GGA-PBEsol run on RuNi5Al6 (Cmmm) finished: density of states within about 0.4 eV of the Fermi level = 0.466 states/eV per atom
r²SCAN run on Fe4Co2Pt5Ni5 (Amm2), neutral Co-on-Pt antisite defect (next to 4 Fe, 4 Ni and 4 Pt), 32-site supercell finished: density of states within about 0.4 eV of the Fermi level = 0.546 states/eV per atom, spin polarisation near the Fermi level = -42.20 %, net spin moment of the cell = 44.88 μB, largest spin moment on one atom = 3.308 μB